Formula	Space group	System	Theory	Remark	Result
amorphous silicon oxycarbide with 9% C and no H (modelled as Si42C10O64)	-	reaction Si-C + HCl → Si-Cl + H-C of one molecule with one Si-C bond, at one 1.88 Å bond picked for a low product, with the attacked Si bonded to 3 O and 1 C, and the leaving C to 4 Si at angles of 108°, 110° and 128° to the bond, at the transition state	r²SCAN+rVV10	the glass is a bond-switching model; other bonds change too; the highest of 2 saddles	imaginary wavenumber with the rest of the glass held still 1060 cm-1; distance from the attacked Si to the leaving C 1.99 Å; distance from the attacked Si to the molecule's Cl 2.74 Å; distance from the molecule's Cl to the transferred H 1.68 Å; distance from the leaving C to the transferred H 1.47 Å
4H-SiC	P6_3mc	V_C–Sc_Si pair, in its lowest form at each charge	HSE06	not checked against measurements	lowest principal value of the elastic dipole (positive if it expands the crystal) (charge +1, Fermi level at the valence band top) 0.3 eV; middle principal value of the elastic dipole (positive if it expands the crystal) (charge +1, Fermi level at the valence band top) 7.9 eV; highest principal value of the elastic dipole (positive if it expands the crystal) (charge +1, Fermi level at the valence band top) 13.7 eV
the aqueous cleavage of the Si-N bond of Si(NH2)3-NHBH2 (a cluster model of SiBN) by water (helped by H3PO4)	-	3 further explicit waters, etchant at 1 mol/L, associative path	r²SCAN-D4/SMD//B3LYP-D4	this method missed its lab check	Gibbs energy of the fourth transition state relative to the separated reactants (Si-O forms and H transfer, 25 °C) -24.8 kJ/mol; Gibbs energy of the fourth intermediate relative to the separated reactants (adduct, 25 °C) -95.8 kJ/mol; Gibbs energy of the fifth transition state relative to the separated reactants (H transfer, 25 °C) -31.3 kJ/mol; Gibbs energy of the fifth intermediate relative to the separated reactants (adduct, 25 °C) -30.4 kJ/mol; Gibbs energy of the sixth transition state relative to the separated reactants (Si-N breaks, 25 °C) -18.7 kJ/mol; Gibbs energy of the product complex relative to the separated reactants (25 °C) -133.4 kJ/mol
the aqueous cleavage of the Si-N bond of SiF3-N(CH3)SiH3 (a cluster model of SiCN) by F⁻	-	3 further explicit waters, etchant at 1 mol/L, associative path	r²SCAN-D4/SMD//B3LYP-D4	this method missed its lab check; the change with temperature is unreliable; ωB97M-V's Si-N barriers are far below those from measured etch rates	log10 of the Eyring rate per bond in s⁻¹ (80 °C, 1 mol/L of etchant) 6.5
amorphous In-Ga-Zn oxide (In:Ga:Zn = 2:3:1)	-	O atom (neighbours Ga at 1.83 Å (which has 4 O), Ga at 1.87 Å (4 O), In at 2.00 Å (5 O)), defect-free, quenched sample 4, 1 eV broadening, energy scale calibrated to ZnO's measured peak	r²SCAN with half a core hole	such values missed their lab check; a learned potential made the glass	onset of the O K-edge absorption (where the cross-section reaches 0.25 Mb) 532.57 eV; centroid of the O K-edge absorption (over 528 to 548 eV) 539.30 eV; peak energy of the O K-edge absorption (1st of 2 peaks) 536.7 eV; peak energy of the O K-edge absorption (2nd of 2 peaks) 540.5 eV
amorphous In-Zn oxide (In:Zn = 2:1)	-	In atom (bonded to 6 O at 2.03 to 2.61 Å), defect-free, quenched sample 8	HSE06 on r²SCAN geometries	such values missed their lab check, which had only other elements; a learned potential made the glass	quadrupole coupling C_Q of ¹¹⁵In -301 MHz
InAl3P4	P-43m	Rh_In, an ordered alloy	r²SCAN with HSE06 band edges	less sure for a partly filled d or f shell; the host's gap may be too narrow	transition level above valence band (+2/+1) 0.31 eV; transition level below conduction band (+2/+1) 2.09 eV; transition level above valence band (+1/0) 0.91 eV; transition level below conduction band (+1/0) 1.49 eV; transition level above valence band (0/-1) 1.32 eV; transition level below conduction band (0/-1) 1.08 eV
[Pt(C2H3O2)(OH)3(H2O)2] dissolved in water	-	octahedral, singlet, ligand bound by 1 carboxyl O; ligand, in any protonation state: acetate	ωB97M-V/SMD//B3LYP-D4 with no outer waters	-	Wiberg bond order from Pt to the ligand's carboxyl O 0.34; lowest Wiberg bond order from Pt to hydroxide 0.55; highest Wiberg bond order from Pt to hydroxide 0.61; lowest Wiberg bond order from Pt to water 0.27; highest Wiberg bond order from Pt to water 0.30
gas-phase protolytic ligand exchange between Rh(CH2CHCH2)(CO)2 and CH3C(O)OH forming Rh(CH3C(O)O)(CO)2 and CH3CHCH2	-	-	PBE0-D3(BJ)//ωB97X-D3(BJ)	the same calculation in ωB97M-V missed its lab check on transition metals' reaction enthalpies	reaction enthalpy at 298 K -2.7 kJ/mol
HfSiO4	I4_1/amd	V_O–P_Si pair, charge 0, spin 1/2, about Cs symmetry, nucleus: Si with 4 O at 1.63 Å, 7.21 Å from the atom with the most spin	HSE06	this charge is never the stable one	net spin on the atom (in its Voronoi cell) 0.003 electrons; net s spin on the atom (in its PAW sphere) 0.001 electrons; net p spin on the atom (in its PAW sphere) 0.001 electrons
AlN	-	Ca_Al, charge 0, spin 1/2, about Cs symmetry, nucleus: N with 3 Al at 1.90 to 1.94 Å and 1 Ca at 2.22 Å, with the most spin	HSE06	-	net p spin on the atom (in its PAW sphere) 0.492 electrons
reaction Rh(CH2CHCHCH2)(Cp)* + O* → Rh(cyclo[CCHCHCHCH])(CH2CHCHCH2)* + OH* on Rh(111) precovered with 10.2 O per nm²	-	1.57 nm² cell	r²SCAN+rVV10//rev-vdW-DF2	the same calculation in rev-vdW-DF2 missed its lab check on clean surfaces' barriers; an adsorbate's ring lies on the surface, and has nearly left its metal; the barrier may be too high, as the path starts above the reactants' lowest state; the slab's lower magnetic state isn't used	activation barrier from the separately adsorbed reactants 2.20 eV
the gas-phase ligand exchange Sc(Me-amd)Cp2 + SiH3N(CH3)2 → Sc(N(CH3)2)Cp2 + SiH3N(C(CH3)(NCH3))(CH3)	-	Me-amd: N,N'-dimethylacetamidinate	PBE0-D3(BJ)//ωB97X-D3(BJ)	not checked against measurements	reaction enthalpy at 298 K 110.2 kJ/mol
monoclinic HfO2	-	Sr_Hf–C_O pair, charge -1, spin 1/2, on the O site with 3 Hf at a mean 2.08 Å, about C1 symmetry, nucleus: Hf with 7 O at 2.04 to 2.23 Å, 3.11 Å from the atom with the most spin	HSE06	the isotropic part lacks core polarization	isotropic ¹⁷⁷Hf hyperfine coupling a 23.7 MHz; axial ¹⁷⁷Hf hyperfine coupling b (A∥ = a + 2b) 1.67 MHz
amorphous In-Ga-Zn oxide (In:Ga:Zn = 3:1:1)	-	Ga atom (neighbours O at 1.88, 1.96, 1.96 and 2.01 Å; H at 1.66 Å; nearest metal In at 2.95 Å; 1.66 Å from the defect) at an O vacancy with one H 2.8 Å away (charge -1; as H on metal; the missing O was bonded to 3 In and 1 Ga; the metals nearest to the vacant site are Ga at 1.4 Å, In at 2.0 Å, In at 2.5 Å, In at 3.6 Å and Ga at 3.9 Å)	LAK on r²SCAN geometries	such values missed their lab check; a learned potential made the glass; metals trap two of the electrons, and in HSE06 such forms are almost never as stable as charge +1	quadrupole coupling C_Q of ⁷¹Ga 14.3 MHz; field-gradient asymmetry η 0.29
isolated slab of 6 cation layers cleaved from bulk rutile SnO2 (P42/mnm) along the (110) plane	-	2×1 cell, bare, doped with 2 N for O and 1 O vacancy per 43 Å² cell, dopants in the second cation layer	r²SCAN on r²SCAN+rVV10 geometries	not checked against measurements	solution energy (taking up NH3 and giving off H2O) 2.872 eV per N; change on doping in the vacuum-level step (face near the dopants minus far face) 0.19 eV
(0001)-oriented wurtzite GaN between shorted (110)-oriented vanadium electrodes	-	8 cation planes thick, bcc V strained to fit the film, single domain	r²SCAN+rVV10	not checked against measurements; an interface reacted; a band edge is near the Fermi level in r2SCAN+rVV10, so carriers may spill into the film	out-of-plane zero-field polarization of the structure in the film's middle (counted from the layered hexagonal structure) 136.7 μC/cm²; electric displacement field in the film's middle 140.1 μC/cm²
non-crystalline InGaZnO4	-	O atom (bonded to 1 In and 2 Ga; to 1 In and 3 Ga without the defect; 2.06 Å from the defect) at an O vacancy holding one H (charge -1; as H on metal; the missing O was bonded to 2 Ga and 1 Zn; nearest metals Ga at 1.4 Å, Zn at 1.9 Å, Ga at 2.3 Å, Ga at 3.0 Å and Zn at 3.4 Å)	r2SCAN	such values missed their lab check; a learned potential made the glass; it may ionize in a larger cell; metals trap two of the electrons, and in HSE06 such forms are almost never as stable as charge +1	quadrupole coupling C_Q of ¹⁷O 2.07 MHz; field-gradient asymmetry η 0.52
am-Al2O3 with a surface OH concentration of 7.2 per nm²	-	C atom (in a molecule with no bond to the surface; bonded to H, 2 C and Hf; one of 10 alike) of intact adsorbed HfCp2Me2, coverage 0.90 per nm²	r²SCAN on r²SCAN+rVV10 geometries	one small patch, and a learned potential made the glass; the surface is metastable, as it has a lower form	Bader charge of C (ground state) -0.26 e; Bader charge of C (with the core hole, counting its charge) -1.29 e; adsorbate's gain of Bader electrons with the core hole (which overstates the charge transfer) 0.06; range of the initial-state C 1s shifts over the like atoms (highest less lowest) 0.22 eV
(100)-oriented t-HfO2 (P42/nmc) between two ruthenium (0001) electrodes shorted together	-	8 cation planes thick, clamped to the polar phase's lattice, pseudocubic indices, fourfold axis in the plane along the polar phase's long axis, hcp Ru strained to fit the film, abrupt single-domain model	r²SCAN+rVV10	the same calculation in HSE06 missed its lab check; the electrode is strained by up to 6.4%; the film's middle turned polar	electron barrier (mean of both interfaces) 2.31 eV; hole barrier (mean of both interfaces) 2.65 eV
compressively strained SiO2/Si(001) (1.5% biaxial)	-	O atom (bonded to 2 Si at 1.64 to 1.68 Å with an angle of 135°; 3.0 Å from the defect's centre; 0.4 Å into the Si from the interface) at a Si vacancy (charge -1; spin moment 1 μB; 2.1 Å into the Si from the interface) in a stack	HSE06 ΔSCF	atoms' shifts narrowly missed their lab check; one small model of the interface; the mean of any spin-split line	core-level O 1s binding-energy shift (relative to the same atom without the defect) -0.75 eV
pre-reactive complex for the protonolysis reaction InCl3 + PH3 → In(PH2)Cl2 + HCl in the gas phase	-	singlet	r²SCAN-D4//ωB97X-D3(BJ)	not checked against measurements	enthalpy at 298 K relative to the separated reactants -69.2 kJ/mol
Ta2AlC	P6_3/mmc	F_i migration, in the slowest direction, along [001]	RPBE + harmonic transition-state theory on rescaled r²SCAN geometries and vibrations	not checked against measurements; one saddle of the network is mostly a move of host atoms, with an assumed prefactor	log10 of the diffusivity in m²/s (100 °C) -110.6; log10 of the diffusivity in m²/s (400 °C) -63.8; log10 of the diffusivity in m²/s (800 °C) -42.1; activation energy of diffusion (Arrhenius slope at 400 °C) 7.77 eV; log10 of the diffusion prefactor D0 in m²/s (400 °C) -5.6
Ti2AlC	P6_3/mmc	Fe_i	RPBE on r²SCAN geometries	not checked against measurements	solution energy (against bulk Fe) 1.26 eV
amorphous In-Zn oxide (In:Zn = 1:2)	-	Zn atom (bonded to 4 O at 1.90 to 2.05 Å), defect-free, quenched sample 5	r2SCAN	such values missed their lab check; a learned potential made the glass	quadrupole coupling C_Q of ⁶⁷Zn 26.2 MHz; field-gradient asymmetry η 0.42
vapor-phase ligand metathesis of InH(CH3)2 with BH3 giving InH2(CH3) and BH2CH3	-	-	ωB97X-D3(BJ)	-	In-C distance (reacting bond in the first reactant) 2.15 Å; In-C Mayer bond order (reacting bond in the first reactant) 1.02; Hirshfeld charge on the In in the first reactant 0.55 e; B-H distance (reacting bond in the second reactant) 1.20 Å; B-H Mayer bond order (reacting bond in the second reactant) 0.98; Hirshfeld charge on the B in the second reactant 0.18 e
α-cristobalite SiO2(101) with a single-silanol density of 4.9 nm⁻²	-	band of the Si-O stretch of OH bonded to Si (the lower in wavenumber of 2 such; 2 modes per cell) at the reacting site after the step O-Ru(C5H5)(CO)2* + H2O → O-Ru(OH)(CO)2* + CpH (earlier: RuCpEt(CO)2 binds at O-H and loses Et as C2H6), 1.6 nm² cell	PBEsol	such values missed their lab check in r2SCAN+rVV10; the product may have lower forms	harmonic wavenumber (intensity-weighted mean) 906 cm-1
surface reaction AlH3Cl* + ZrCl3* → ZrHCl3* + AlH2Cl* on an Al-terminated (110) slab of D0_23 ZrAl3	-	-	rev-vdW-DF2	this method missed its lab check	activation barrier from the separately adsorbed reactants 0.12 eV
TiCl4 adsorbed on aluminum-terminated Al3Ti(110) after deposition of 17.1 at./nm² of aluminum	-	1.4 nm² cell	rev-vdW-DF2	this method missed its lab check on clean surfaces; includes a transfer of charge that depends on the cell, and is probably overstated; it binds differently on the clean surface	change in adsorption energy from the clean surface (positive if weaker) 1.78 eV
non-crystalline In-Ga oxide of metal composition In:Ga = 1:2	-	O atom (bonded to 2 In and 1 Ga; 2.94 Å from the defect) at an O vacancy holding two H (charge 0; as two H on metals; the missing O was bonded to 1 In and 2 Ga; nearest metals Ga at 2.0 Å, Ga at 2.2 Å, In at 2.3 Å, Ga at 2.8 Å and Ga at 3.5 Å)	HSE06 on r²SCAN geometries	such values missed their lab check; a learned potential made the glass	quadrupole coupling C_Q of ¹⁷O 4.48 MHz
bare, unpassivated (001) surface of the C54 polymorph of TiSi2	-	S atom (bonded to 2 Si and Ti of the surface) of reacted SOCl2 (split into S (on Si and Ti), O (on Si and Ti) and 2 × Cl (on Ti)), coverage 0.64 per nm²	PBEsol ΔSCF on r²SCAN+rVV10 geometries	not checked against measurements; the thin slab distorts; the surface is metastable, as it has a lower form; other products may be lower	core-level S 2p3/2 binding-energy shift (relative to S bonded to O and 2 Cl in gaseous SOCl2, after adding the adsorbate-free surface's work function) -8.09 eV
glassy As2Se3	-	reaction Se-Se + H2O → Se-OH + H-Se of one molecule with one Se-Se bond, at one 2.36 Å bond picked as typical, with the attacked Se bonded to 1 Se and 1 As, and the leaving Se to 1 Se and 1 As at an angle of 108° to the bond	rev-vdW-DF2 on r²SCAN+rVV10 geometries	not checked against measurements; a learned potential made the glass	energy of the molecule beside the bond before it reacts (relative to the free gas and the empty glass) -0.36 eV